First-principles data

- surface reaction Mo(PF2)(PF3)2_ads → Mo(PF3)2_ads + PF2_ads over Mo(110): optB88-vdW//rev-vdW-DF2 (remark: the same calculation in rev-vdW-DF2 missed its lab check) activation barrier from the adsorbed reactant 0.45 eV
- AlN(10-10) with all Al on-top sites singly occupied by NH2 and all N on-top sites by H, gain peak (mostly the symmetric N-H stretch of hydrogen-bonded NH2 bonded to Al) in the infrared difference spectrum (after less before, reacting groups only, field normal to the surface, 20 cm-1 line width) of the step N-H* + Hf(NMe2)4 → N-Hf(NMe2)3* + HNMe2, 0.9 nm² cell: r²SCAN+rVV10 (remark: noisy force constants; the product may have lower forms) harmonic wavenumber 3437 cm-1
- AlH3(NMe3) adsorbed on Ru(0001), with a full layer of H in fcc hollows, coverage 0.99 per nm², intact: rev-vdW-DF2 (remark: not checked against measurements) adsorption energy (negative if bound) -1.18 eV
- amorphous In-Ga-Zn oxide (In:Ga:Zn = 3:2:1), O atom (bonded to 3 In at 2.10 to 2.14 Å), defect-free, quenched sample 1: HSE06 on r²SCAN geometries (remark: such values missed their lab check; a learned potential made the glass) quadrupole coupling C_Q of ¹⁷O 5.61 MHz
- reaction BC* → B* + C* on Si-terminated C54-TiSi2(111): harmonic transition-state theory on rev-vdW-DF2 (remark: this method missed its lab check on barriers; the saddle has no imaginary mode on a rigid slab; the surface itself rearranges) log10 of the forward rate constant in s⁻¹ (200 °C) -4.6, log10 of the forward rate constant in s⁻¹ (300 °C) -1.5, log10 of the forward rate constant in s⁻¹ (400 °C) 0.7
- a free-standing (-111) film of 6 cation layers cut from monoclinic (P21/c) HfO2, bare, doped with 2 Al for Hf and 1 O vacancy per 44 Å² cell, dopants in the second cation layer: r²SCAN on r²SCAN+rVV10 geometries (remark: not checked against measurements) solution energy (taking up corundum and giving off monoclinic HfO2) 1.189 eV per Al, change on doping in the vacuum-level step (face near the dopants minus far face) -0.28 eV
- cubic Nb (Im-3m), vacancy-trapped oxygen, O next to 5 Nb, including the vacancy's formation, O taken from O2 gas: RPBE on rescaled r²SCAN geometries (remark: not checked against measurements) solution energy (without zero-point energy) -1.54 eV, solution energy (with zero-point energy from r2SCAN) -1.52 eV
- orthorhombic LuNiGe (Pnma), r2SCAN structure, axes b < a < c: LAK mean Fermi velocity 4.84 ×10⁵ m/s
- monoclinic HfO2 (P21/c), N interstitial, net spin 1 μB at charge 0 and 0 μB at charge -1: DD-r²SCAN + one-dimensional multiphonon theory with HSE06 coupling (remark: such values missed their lab check badly, and real capture can be far faster) direct multiphonon capture cross-section at 300 K (electron capture at charge 0) 3.8e-21 cm²
- Si0.5Ge0.5(100)-(2×1) with one H on each dimer atom, after exchanging 1.6 H per nm² for Cl, reaction H(surface) + HCl(g) → Cl(surface) + H2(g), 1.23 nm² cell: r²SCAN+rVV10 (remark: this method missed its lab check on metals; one random arrangement of the alloy) mean reaction energy (from zero up to this coverage) -0.86 eV, mean reaction energy (from 0.8 per nm² up to this coverage) -0.85 eV
- OH-terminated α-cristobalite SiO2(101) bearing 4.9 single Si–OH groups per square nanometer, O atom (in C2H7HfO2; bonded to C and Hf; accepting an H bond from O; one of 2 alike) of the adsorbed product of the step O-Hf(OMe)3* → O-HfH(OMe)2* + H2C=O (earlier: Hf(OMe)4 monomer binds at O-H and loses OMe as MeOH), coverage 0.61 per nm²: HSE06 ΔSCF on r²SCAN+rVV10 geometries (remark: not checked against measurements; the product may have lower forms) core-level O 1s binding-energy shift (relative to O bonded to C and Hf in gaseous Hf(OMe)4) 0.24 eV
- a-InGaZnO4 (cooling rate 270 K/ps), O atom (bonded to 2 In, 1 Ga and 1 Zn; 3.76 Å from the defect) at an O vacancy holding two H (charge +2; as one H on metal and a hydroxyl; the missing O was bonded to 2 Ga and 1 Zn; nearest metals Ga at 1.8 Å, Zn at 1.9 Å, Ga at 2.4 Å, In at 2.8 Å and Zn at 3.6 Å): LAK on r²SCAN geometries (remark: such values missed their lab check; a learned potential made the glass; includes a lasting rearrangement of the glass) quadrupole coupling C_Q of ¹⁷O -3.03 MHz
- monoclinic WO3 (P21/c), N interstitial: HSE06 hybrid DFT distance from the N atom to its nearest neighbour, O (charge +3) 1.23 Å, distance from the N atom to its nearest neighbour, O (charge +1) 1.17 Å, distance from the N atom to its nearest neighbour, O (charge 0) 1.26 Å
- Si-site B at the symmetric tilt grain boundary with (112) boundary plane and [1-10] tilt axis in C11b MoSi2, one solute atom per 0.82 nm²: DFT (PBEsol) (remark: not checked against measurements; the solute relaxes over 1 Å off that site) segregation energy from a substitutional site in bulk MoSi2 (negative if bound) (most stable site) -1.31 eV
- the reaction SiH3N(C(CH3)(NCH3))(CH3)* → Me-amd* + SiH3* on Co/Si-terminated CoSi(100), Me-amd: N,N'-dimethylacetamidinate: r²SCAN+rVV10//rev-vdW-DF2 (remark: not checked against measurements; the slab's lower magnetic state isn't used) reaction energy (each species adsorbed separately) -0.46 eV
- complex of Hf(CH3)I3 with Al(CH3)2I formed when HfI4 and Al(CH3)3 exchange ligands in the gas phase, singlet: r²SCAN-D4//ωB97X-D3(BJ) (remark: not checked against measurements) enthalpy at 298 K relative to the separated reactants -48.0 kJ/mol